First-principles data

Calculations on monoclinic ZnC2S4 (P2_1/c) (-1.5% [001] uniaxial strain, lateral dimensions fixed) with r²SCAN+D3(BJ) yield a total energy per atom referenced to zero strain of 0.630 meV per atom and a σ_uniaxial (tensile > 0) of -0.641 GPa.
Calculations on orthorhombic ordered Hf0.25Ti0.75N (Cmmm) (+3% biaxial (100) strain at constant perpendicular cell length) with PET-OMat-S (machine-learned potential) yield a total energy per atom referenced to zero strain of 32.50 meV per atom and an average in-plane stress (tensile positive) of 16.16 GPa.
With PET-OMAD-S (machine-learned potential), we obtain for orthorhombic SnAl2 (Immm) (+0.8% biaxial strain parallel to (010)) a total energy per atom referenced to zero strain of 0.627 meV per atom and an average in-plane stress (tensile positive) of 0.628 GPa.
Calculations on rhombohedral ordered Si0.5Ge0.5 (R3m) (+1% biaxial strain parallel to (11-20)) with GFN1-xTB (tight binding) yield a total energy per atom referenced to zero strain of 2.130 meV per atom and an average in-plane stress (tensile positive) of 1.464 GPa.
With DFT-PBEsol, we obtain for BeGeP2 (I-42d) (+3% uniaxial strain along [001], other dimensions held) a total energy per atom referenced to zero strain of 7.367 meV per atom and a σ_uniaxial (tensile > 0) of 4.564 GPa.
With PET-OMat-S+D3(BJ) (machine-learned potential), we obtain for LiOH (P4/nmm) (+2% biaxial strain in the (001) plane) a total energy per atom referenced to zero strain of 1.762 meV per atom and an average in-plane stress (tensile positive) of 1.442 GPa.
With DFT (LDA), we obtain for hexagonal Mo3InTe3 (P6_3/m) (-3% biaxial strain parallel to (0001)) a total energy per atom referenced to zero strain of 9.293 meV per atom and an average in-plane stress (tensile positive) of -2.130 GPa.
Calculations on orthorhombic Co3Ni2Si10 (Immm) (+3% biaxial strain parallel to (001)) with SevenNet-l3i5 (machine-learned potential) yield a total energy per atom referenced to zero strain of 12.59 meV per atom and an average in-plane stress (tensile positive) of 4.776 GPa.
With MACE-MPA-0 (machine-learned potential), we obtain for orthorhombic TiWAl4 (Amm2) (-1% [001] uniaxial strain) a total energy per atom referenced to zero strain of 0.576 meV per atom and a σ_uniaxial (tensile > 0) of -1.195 GPa.
Calculations on trigonal Al3AsSb2 (P3m1) (-3% biaxial strain parallel to (11-20)) with PET-MAD-S 1.6+D3(BJ) (machine-learned potential) yield a total energy per atom referenced to zero strain of 18.41 meV per atom and an average in-plane stress (tensile positive) of -3.722 GPa.
With DFT-r2SCAN, we obtain for Co2InSb (P21) (+1.5% uniaxial strain along [001], other dimensions held) a total energy per atom referenced to zero strain of 1.857 meV per atom and a σ_uniaxial (tensile > 0) of 2.681 GPa.
With PET-OMat-S (machine-learned potential), we obtain for orthorhombic Fe3CoNi (Fmm2) (-3.6% biaxial (100) strain at constant perpendicular cell length) a total energy per atom referenced to zero strain of 31.04 meV per atom and an average in-plane stress (tensile positive) of -10.24 GPa.